{"formula": "a regular Si-Si bond near the interface of SiO2 on relaxed Si0.25Ge0.75(001)", "case": "0.7 Å into the Si0.25Ge0.75 from interface 2, at a site bonded to 2 Ge + 1 O + 1 Si, Fermi level at the VBM of Si0.25Ge0.75", "xc": "HISS", "remark": "one site in one model; not checked against measurements", "E_f(q = 0) relative to the neutral as-built site [eV]": 0.00}